Simulation summary

Calculations on In4Se5S3 [Cm] (Cm order with 40% unlike pairs) with r2SCAN (remark: doubtful: it includes the strain energy of another functional's geometry) yield an energy difference ΔE with respect to the Cm arrangement having 44% dissimilar-atom pairs of -4.636 meV atom⁻¹. Calculations on B2SbAs [Cm] (Cm order with 56% unlike pairs) with r2SCAN yield an energy difference ΔE with respect to the Cm arrangement having 44% dissimilar-atom pairs of -11.12 meV atom⁻¹.